Pd₁₄AuTe (palladium gold telluride) [Amm2, orthorhombic] by r²SCAN → total DOS at the Fermi energy calculated with SOC 1.19 per eV per atom
Ca2NiSi [R3m] by r²SCAN+rVV10 → spectral reflectance R(λ) at 450 nm 51 %, spectral reflectance R(λ) at 550 nm 49 %, spectral reflectance R(λ) at 633 nm 54 %, spectral reflectance R(λ) at 650 nm 54 %
AgNb14O36 [Immm] by r²SCAN → occupation n_4d per Ag atom 9.6, centroid of the occupied Ag 4d PDOS (EF = 0) -2.60 eV, occupation n_4d per Nb atom 2.5, centroid of the occupied Nb 4d PDOS (EF = 0) -3.76 eV, occupation n_2p per O atom 4.8, centroid of the occupied O 2p PDOS (EF = 0) -2.51 eV
CaGeIrO₅ [C2/c, monoclinic] by r²SCAN → net magnetic moment μ 0.0 μB per atom
Bi₂F₇ (bismuth fluoride) [P2₁/m, monoclinic] by r²SCAN+rVV10 → closest Bi–F contact distance 2.00 Å
intermetallic Pd₂Pt₃Ag [P3̄m1, trigonal] by r²SCAN → net magnetic moment μ 0.2 μB per atom
KFeTi₂O₆ (potassium iron titanium oxide) [C2/c, monoclinic] by HSE → maximum magnitude of the atomic-sphere moment μ(Fe) 3.81 μ_B, maximum magnitude of the atomic-sphere moment μ(O) 0.13 μ_B
MnIrTe₄ (manganese iridium telluride) [P2/m, monoclinic] by r²SCAN+rVV10 → net magnetic moment μ 0.0 μB per atom
PbAc₂NiO₆ (lead actinium nickel oxide) [C2/m, monoclinic] by r²SCAN+U shifted to the HSE06 gap → n∞ 2.20, high-frequency dielectric constant 4.85, RI at 589 nm 2.29, optical birefringence (λ → ∞) 0.046, birefringence at 589 nm 0.050, absorption threshold for vertical transitions at α = 1 μm⁻¹ 3.34 eV
Zr4C2As [Cmcm] by r²SCAN → mean Bader atomic volume of zirconium 14.4 Å3, mean Bader atomic volume of carbon 15.5 Å3, mean Bader atomic volume of arsenic 25.3 Å3
Y4Ir7Ga6 [Im-3m] by r²SCAN → bulk modulus B0 157 GPa
Bi7Ta3O18 [C2/m] by r²SCAN → hole eff. mass (c direction) 1.7 mₑ, mh* along b 6.7 mₑ, hole effective mass along a* 17 mₑ
Na₂YAcS₄ (sodium yttrium actinium sulfide) [P2/m, monoclinic] by r²SCAN+rVV10 shifted to the HSE06 gap → absorption threshold for vertical transitions at α = 1 μm⁻¹ 3.72 eV, calculated excess of the optical onset over the energy gap 0.37 eV, absorption threshold for vertical transitions at α = 10 μm⁻¹ 3.96 eV, direct contribution to the absorption coefficient at 589 nm 0.00 per μm, ideal solar cell efficiency for a 0.5 μm thick absorber with direct absorption only 0.5 %
Na2Rh2NpS6 [C2/m] by r²SCAN → avg. Bader charge (Na) 0.86 e, avg. Bader charge (Rh) 0.60 e, avg. Bader charge (Np) 1.97 e, avg. Bader charge (S) -0.82 e
PbMgCdBr₆ (lead magnesium cadmium bromide) [P3̄1c, trigonal] by r²SCAN+rVV10 → closest Mg–Br contact distance 2.67 Å, closest Cd–Br contact distance 2.76 Å, closest Pb–Br contact distance 3.03 Å
MnInF₃ (manganese indium fluoride) [P1̄, triclinic] by r²SCAN+U+rVV10 → elastic tensor component C11 79.3 GPa, elastic tensor component C12 35.7 GPa, elastic tensor component C13 37.3 GPa, elastic tensor component C22 74.4 GPa, elastic tensor component C23 28.1 GPa, elastic tensor component C33 36.7 GPa